formula & symmetry & system & method & result & experiment \\
\hline
TaPd3 & R-3m & - & r²SCAN & mean density of states in a window of roughly ±0.4 eV centred on E$_{F}$ 1.304 states/eV per atom; highest zone-center phonon frequency of the computed cell 202.7 cm^-1 & - \\
Cd4ZnSe2Te3 & Imm2 & - & GGA-PBEsol & m$_{e}$* 0.05 m_e & - \\
BaO & P6$_{3}$/mmc & - & GGA-PBEsol & lowest ω$_{opt}$(Γ) (< 0 if imaginary) 75.87 cm^-1; relative permittivity ε$_{r}$ (electronic contribution, averaged over directions) 3.728; static refractive index n(0) averaged over directions 1.931; double refraction (n$_{e}$ − n$_{o}$) -0.007 & BaO (Fm-3m): electronic permittivity 4 (square of refractive index), refractive index 1.98 (at 589.3 nm, 293 K) \\
BaCaMg & I4mm & lattice parameters set to BaCaZn values & r²SCAN & mean density of states in a window of roughly ±0.2 eV centred on E$_{F}$ 1.059 states/eV per atom; avg. Fermi velocity v$_{F}$ 3.368 10⁵ m/s; directionally averaged bare plasma frequency 3.399 eV; free-carrier plasma energy in the ab plane 3.453 eV; free-carrier plasma energy in the c direction 3.289 eV; mean ρ$_{0}$ × λ over crystal directions 18.14 10⁻¹⁶ Ω m² & - \\
Mg3Au2Cu & Cmmm & - & r²SCAN & formation enthalpy -0.43 eV atom⁻¹ & - \\
ordered LuGaSi$_{0.5}$Ge$_{1.5}$O$_{7}$ & C2/m & - & r²SCAN & volume per atom 9.9 Å^3/atom & - \\
Sc$_{2}$RuIr & P4/mmm & - & r²SCAN & theoretical density 9.658 g/cm^3; mean nearest-neighbor separation 2.776 Å; average distance between Ir and its 8 nearest neighbours 2.776 Å; average distance between Ru and its 8 nearest neighbours 2.776 Å & - \\
Al2Ga2N3As & Cm & - & DFT-LDA & mean density of states in a window of roughly ±0.4 eV centred on E$_{F}$ 0.051 states/eV per atom & - \\